With r2SCAN, we obtain for an O atom (bonded to 3 In and 1 Zn at 1.99 to 2.25 Å) in amorphous InGaZnO4 (cooled at 3 K/ps) (defect-free, quenched sample 4) (remark: such values missed their lab check; a learned potential made the glass; the sign means little, as η is near 1) a ¹⁷O quadrupolar coupling constant C_Q of -2.22 MHz and an electric-field-gradient (EFG) asymmetry η of 0.97.